Calculated properties

InGaN2 (indium gallium nitride) (space group No. 31), (100) surface plane, 8.4 Å film by GGA-PBEsol -> surface formation energy 1.44 J/m2
alpha-SnO (space group P4/nmm), sheet, 4 layers by LDA -> VBM depth below vacuum 4.53 eV [measured: SnO (P4/nmm): ionisation energy 4.65 eV (film, p-type, measured in air, photoelectron spectroscopy in air)]